First-principles data

1. SnGe3Te4 in Cm: LDA formation energy -0.2 eV per atom
2. YAgSTe in Pmm2, +2% biaxial strain in the (001) plane, other dimensions held: r2SCAN mean distance to the nearest neighbour 2.689 Å, shortest distance from Ag to its first shell of neighbours 2.582 Å, longest distance from Ag to its first shell of neighbours 2.937 Å
3. InScTe3 in P3m1: LDA volume 33 Å³ per atom
4. B2 RuZr in Pm-3m: PBEsol density of states within about 0.2 eV of the Fermi level 0.311 states/eV per atom, mean Fermi velocity 6.927 10⁵ m/s, Drude plasma energy (mean over directions) 4.967 eV, resistivity times mean free path, ρλ (mean over directions) 15.71 10⁻¹⁶ Ω m²
5. MoAg in Cmmm, -2.4% uniaxial strain along [100]: LDA density of states within about 0.2 eV of the Fermi level 0.652 states/eV per atom, mean Fermi velocity 5.852 10⁵ m/s
6. FeSe in Cmme, +1.2% biaxial strain in the (001) plane: LDA net magnetic moment 0.0 μB per atom
7. ordered Cd0.625Hg0.375Te in Cm: PBE lattice constant a 30.64 Å, lattice constant b 4.687 Å, lattice constant c 8.094 Å, density 6.265 g/cm³, mean distance to the nearest neighbour 2.860 Å, β of the conventional cell 94.95 °
8. L12 Ni3Ge in Pm-3m, at 6 GPa: PBE mean Fermi velocity 1.656 10⁵ m/s
9. AlInMgO4 in R3m, at a pressure of 1.5 GPa: HSE06 calculated smallest direct gap 4.326 eV
10. CdCa5O6 in Cm: PBEsol (remark: doubtful) hole mass (harmonic mean over directions) 2.066 m_e
11. AlGa6Sb7 in Imm2, at a pressure of 6 GPa: PBEsol mean electron effective mass 0.13 electron masses
12. VS2 in P4_2/mnm: PBEsol density of states within about 0.2 eV of the Fermi level 0.771 states/eV per atom
13. HfV2TiO8 in Cmm2, on the lattice of HfNb2TiO8: PBEsol net magnetic moment 0.2 μB per atom
14. RhCoAl2 in P4/mmm, +1.5% uniaxial strain along [100], other dimensions held: PBE lowest optical phonon at the zone centre (negative if imaginary) 154.0 cm⁻¹
15. GaCu2BS4 in I-4: PBE hole mass (harmonic mean over directions) 0.851 m_e
16. Al3Sc3YN7 in R3m: PBEsol density 4.597 g/cm³, mean distance to the nearest neighbour 2.159 Å, lattice constant a 3.091 Å, lattice constant c 52.75 Å, mean distance from the Al site to its 6 nearest neighbours 2.113 Å
17. ZnHg2Se3 in C2: GW (G0W0 from PBE) calculated smallest direct gap 1.390 eV
18. PbZnSSe in P3m1, at a pressure of 1.5 GPa: PBEsol calculated smallest direct gap 1.261 eV
19. Cd2CuMn in P4/mmm, in the MnCuZn2 lattice: PBE (remark: doubtful) mean Fermi velocity 5.751 10⁵ m/s
20. TaNb4N5 in P-6m2, +1% uniaxial strain along [11-20]: PET-OMat-S (machine-learned potential) energy relative to the unstrained cell 1.723 meV/atom, uniaxial stress, positive in tension 4.973 GPa
21. CuMo in P4/mmm: PBE density of states within about 0.2 eV of the Fermi level 0.726 states/eV per atom, mean Fermi velocity 5.510 10⁵ m/s, shear modulus (Hill average) 53.37 GPa, Young's modulus (Hill average) 146.8 GPa, elastic constant C11 344.9 GPa, elastic constant C12 118.7 GPa
22. ordered Mg0.5Zn0.5Se in P3m1: LDA (VWN) calculated band gap 1.3 eV
23. LaScIn2O6 in P-6m2: PBEsol (remark: without LO-TO splitting) highest zone-center phonon frequency 598 cm⁻¹
24. FeLiC2O6 in R32, -0.75% [0001] uniaxial strain: PBE+U largest spin moment on one atom 4.219 μB